According to PBE+D3(BJ), Bi₂OTe₂ (P4/nmm) (in the Bi₂OSe₂ lattice) has a nearest-neighbor distance averaged over all atoms of 2.627 Å and an average distance from the Te site to its first coordination shell of 2.884 Å.